[rev-vdW-DF2] heterobilayer of ZrSSe over HfSe2, stacked AbC BaC, with atomic planes S, Zr, Se from the bottom up in the upper layer, stacking written from the bottom layer up, anion sites capitalized, lattice mismatch fully accommodated by strain (remark: not checked against measurements): energy of the valence band top measured from the vacuum level above = -5.739 eV, EC − E_vac,top = -5.373 eV
[DFT-PBEsol] 1L SnSiSeTe (SnS-type, top Si/Se, bottom Sn/Te), structure relaxed starting from a polar configuration (remark: not checked against measurements; another form is lower than the polar one): energy of the valence band top measured from the vacuum level above = -4.636 eV, EC − E_vac,top = -4.113 eV
[optB86b-vdW] 2-QL In2S3 film (α-In2Se3 prototype) with AbBcA–BaCcB stacking and an octahedral–octahedral interface, out-of-plane pressure of 2 GPa, stacking labeled bottom to top, anions in uppercase (remark: not checked against measurements; a layer's own planes slip at some shifts, so it may keep its form only by symmetry): energy of the valence band top measured from the vacuum level above = -5.397 eV, EC − E_vac,top = -4.636 eV
[HSE06 on r2SCAN+rVV10 geometries] 5-layer stack of InSe in AbbA CaaC BccB CaaC AbbA stacking, stacking written from the bottom layer up, anion sites capitalized (remark: not checked against measurements): energy of the top of the valence band measured from the vacuum level on the upper side, at 0.07 of the distance from Γ to K = -5.873 eV, layer-projected weight of the valence band maximum (VBM) on layer 1 from the bottom = 9 %, layer-projected weight of the valence band maximum (VBM) on layer 2 from the bottom = 24 %, layer-projected weight of the valence band maximum (VBM) on layer 3 from the bottom = 33 %, layer-projected weight of the valence band maximum (VBM) on layer 4 from the bottom = 24 %, layer-projected weight of the valence band maximum (VBM) on layer 5 from the bottom = 9 %
[r2SCAN+rVV10] bilayer WSSe with the S–S interface (Se–W–S/S–W–Se) and AbA BcB stacking, out-of-plane pressure of 4 GPa, stacking labeled bottom to top, anions in uppercase (remark: not checked against measurements): Ev(Γ) vs. top-surface vacuum level = -4.534 eV, layer-projected weight of the valence band maximum (VBM) on layer 1 from the bottom = 46 %, layer-projected weight of the valence band maximum (VBM) on layer 2 from the bottom = 54 %, E_CBM(K) − E_vac (top side) = -3.634 eV, share of the CBM partial charge density in layer 1 from the bottom = 100 %, share of the CBM partial charge density in layer 2 from the bottom = 0.00 %
[rev-vdW-DF2] a bilayer of ZrSSe (Se-Zr-S from the bottom) on SnSe2 in AbC BaC stacking, sites lettered from the bottom, anions in capitals, strained to a common lattice (remark: not checked against measurements): energy of the valence band top measured from the vacuum level above = -6.029 eV, EC − E_vac,top = -5.421 eV
[rev-vdW-DF2 with spin-orbit coupling] a 6-layer stack of WS2 in AbA BcB CaC BcB AbA BcB stacking, sites lettered from the bottom, anions in capitals (remark: not checked against measurements): Ev(Γ) vs. top-surface vacuum level = -5.324 eV, layer-projected weight of the valence band maximum (VBM) on layer 1 from the bottom = 3 %, layer-projected weight of the valence band maximum (VBM) on layer 2 from the bottom = 21 %, layer-projected weight of the valence band maximum (VBM) on layer 3 from the bottom = 40 %, layer-projected weight of the valence band maximum (VBM) on layer 4 from the bottom = 26 %, layer-projected weight of the valence band maximum (VBM) on layer 5 from the bottom = 8 %
[rev-vdW-DF2] a bilayer of GaSe-type GaInS2 (S-In-Ga-S from the bottom) on PtSe2 in AbC AbbA stacking, sites lettered from the bottom, anions in capitals, strained to a common lattice (remark: not checked against measurements): energy of the valence band top measured from the vacuum level above = -5.365 eV, EC − E_vac,top = -4.373 eV